DFT results

| Crystal | Symmetry | Case | Method | Remark | Result |
|---|---|---|---|---|---|
| ZrNiH3 | Cmcm | r2SCAN structure, axes a < c < b | r²SCAN + spin-orbit coupling + Boltzmann transport with a constant relaxation time | the same calculation in r2SCAN missed its lab check on Hall coefficients for a constant mean free path; a component's sign depends on the scattering that is assumed | ordinary weak-field Hall coefficient at 295 K (negative if electron-like) (field along a) 0.028 ×10⁻¹⁰ m³/C; ordinary weak-field Hall coefficient at 295 K (negative if electron-like) (field along b) -0.186 ×10⁻¹⁰ m³/C; ordinary weak-field Hall coefficient at 295 K (negative if electron-like) (field along c) 1.82 ×10⁻¹⁰ m³/C; ordinary weak-field Hall coefficient at 295 K (negative if electron-like) (averaged over directions) 0.555 ×10⁻¹⁰ m³/C |
| BaPdAs<sub>2</sub> | No. 63 | r2SCAN structure, axes c < a < b | HSE06 + Boltzmann transport with a constant relaxation time | the same calculation in r2SCAN missed its lab check on Hall coefficients for a constant mean free path; may not be converged; so anisotropic that a polycrystal's value can lie far from the mean | ordinary weak-field Hall coefficient at 295 K (negative if electron-like) (field along a) -5.39 ×10⁻¹⁰ m³/C; ordinary weak-field Hall coefficient at 295 K (negative if electron-like) (field along b) 1.23 ×10⁻¹⁰ m³/C; ordinary weak-field Hall coefficient at 295 K (negative if electron-like) (field along c) 8.66 ×10⁻¹⁰ m³/C; ordinary weak-field Hall coefficient at 295 K (negative if electron-like) (averaged over directions) 1.50 ×10⁻¹⁰ m³/C |
| LuRhGe | No. 62 | r2SCAN structure, axes b < a < c | PBEsol + Boltzmann transport with a constant relaxation time | the same calculation in r2SCAN missed its lab check on Hall coefficients for a constant mean free path | ordinary weak-field Hall coefficient at 295 K (negative if electron-like) (field along a) 2.67 ×10⁻¹⁰ m³/C; ordinary weak-field Hall coefficient at 295 K (negative if electron-like) (field along b) 2.10 ×10⁻¹⁰ m³/C; ordinary weak-field Hall coefficient at 295 K (negative if electron-like) (field along c) -3.23 ×10⁻¹⁰ m³/C; ordinary weak-field Hall coefficient at 295 K (negative if electron-like) (averaged over directions) 0.516 ×10⁻¹⁰ m³/C |
| W<sub>2</sub>B | No. 140 | r2SCAN structure | LAK + Boltzmann transport with a constant mean free path | the same calculation in r2SCAN missed its lab check; the lattice has imaginary phonons at 295 K in one or more functionals | ordinary weak-field Hall coefficient at 295 K (negative if electron-like) (field along a) -2.62 ×10⁻¹⁰ m³/C; ordinary weak-field Hall coefficient at 295 K (negative if electron-like) (field along c) -0.732 ×10⁻¹⁰ m³/C; ordinary weak-field Hall coefficient at 295 K (negative if electron-like) (averaged over directions) -1.99 ×10⁻¹⁰ m³/C |
| Pt<sub>3</sub>O<sub>4</sub> | No. 223 | r2SCAN structure | LAK + Boltzmann transport with a constant relaxation time | the same calculation in r2SCAN missed its lab check on Hall coefficients for a constant mean free path | ordinary weak-field Hall coefficient at 295 K (negative if electron-like) 2.46 ×10⁻¹⁰ m³/C |
| AgBiO3 | R-3 | r2SCAN structure | LAK + Boltzmann transport with a constant mean free path | the same calculation in r2SCAN missed its lab check; its Fermi surface is small, so slight doping could change this greatly | ordinary weak-field Hall coefficient at 295 K (negative if electron-like) (field along a) -28.2 ×10⁻¹⁰ m³/C; ordinary weak-field Hall coefficient at 295 K (negative if electron-like) (field along c) -155 ×10⁻¹⁰ m³/C; ordinary weak-field Hall coefficient at 295 K (negative if electron-like) (averaged over directions) -70.5 ×10⁻¹⁰ m³/C |
| Ca<sub>2</sub>AgSi<sub>3</sub> | No. 69 | r2SCAN structure, axes a < b < c | r²SCAN + Boltzmann transport with a constant mean free path | this method missed its lab check; the mean Hall coefficient's sign depends on the scattering that is assumed; the bands' parts of the mean Hall coefficient nearly cancel, so unequal scattering could change even its sign; so anisotropic that a polycrystal's value can lie far from the mean | ordinary weak-field Hall coefficient at 295 K (negative if electron-like) (field along a) -1.85 ×10⁻¹⁰ m³/C; ordinary weak-field Hall coefficient at 295 K (negative if electron-like) (field along b) -16.5 ×10⁻¹⁰ m³/C; ordinary weak-field Hall coefficient at 295 K (negative if electron-like) (field along c) 13.3 ×10⁻¹⁰ m³/C; ordinary weak-field Hall coefficient at 295 K (negative if electron-like) (averaged over directions) -1.67 ×10⁻¹⁰ m³/C |
| Heusler Ni<sub>2</sub>ZnGe | - | r2SCAN structure | HSE06 + Boltzmann transport with a constant mean free path | the same calculation in r2SCAN missed its lab check | ordinary weak-field Hall coefficient at 295 K (negative if electron-like) 0.513 ×10⁻¹⁰ m³/C |
| ε-ZrH2 | I4/mmm | r2SCAN structure | r²SCAN + spin-orbit coupling + Boltzmann transport with a constant mean free path | the same calculation in r2SCAN missed its lab check | ordinary weak-field Hall coefficient at 295 K (negative if electron-like) (field along a) -1.23 ×10⁻¹⁰ m³/C; ordinary weak-field Hall coefficient at 295 K (negative if electron-like) (field along c) -9.40 ×10⁻¹⁰ m³/C; ordinary weak-field Hall coefficient at 295 K (negative if electron-like) (averaged over directions) -3.95 ×10⁻¹⁰ m³/C |
| La<sub>3</sub>Pt<sub>4</sub>Zn<sub>4</sub> | No. 71 | r2SCAN structure, axes a < b < c | LAK + Boltzmann transport with a constant mean free path | the same calculation in r2SCAN missed its lab check; the mean Hall coefficient's sign depends on the scattering that is assumed; so anisotropic that a polycrystal's value can lie far from the mean | ordinary weak-field Hall coefficient at 295 K (negative if electron-like) (field along a) 2.77 ×10⁻¹⁰ m³/C; ordinary weak-field Hall coefficient at 295 K (negative if electron-like) (field along b) -1.93 ×10⁻¹⁰ m³/C; ordinary weak-field Hall coefficient at 295 K (negative if electron-like) (field along c) -1.88 ×10⁻¹⁰ m³/C; ordinary weak-field Hall coefficient at 295 K (negative if electron-like) (averaged over directions) -0.348 ×10⁻¹⁰ m³/C |
| SrRu<sub>2</sub>P<sub>2</sub> | No. 139 | r2SCAN structure | r²SCAN + Boltzmann transport with a constant relaxation time | this method missed its lab check on Hall coefficients for a constant mean free path | ordinary weak-field Hall coefficient at 295 K (negative if electron-like) (field along a) 4.33 ×10⁻¹⁰ m³/C; ordinary weak-field Hall coefficient at 295 K (negative if electron-like) (field along c) -6.54 ×10⁻¹⁰ m³/C; ordinary weak-field Hall coefficient at 295 K (negative if electron-like) (averaged over directions) 0.710 ×10⁻¹⁰ m³/C |
| silver subfluoride (Ag<sub>2</sub>F) | - | r2SCAN structure | r²SCAN + spin-orbit coupling + Boltzmann transport with a constant mean free path | the same calculation in r2SCAN missed its lab check; so anisotropic that a polycrystal's value can lie far from the mean | ordinary weak-field Hall coefficient at 295 K (negative if electron-like) (field along a) -1.58 ×10⁻¹⁰ m³/C; ordinary weak-field Hall coefficient at 295 K (negative if electron-like) (field along c) -2.72 ×10⁻¹⁰ m³/C; ordinary weak-field Hall coefficient at 295 K (negative if electron-like) (averaged over directions) -1.96 ×10⁻¹⁰ m³/C |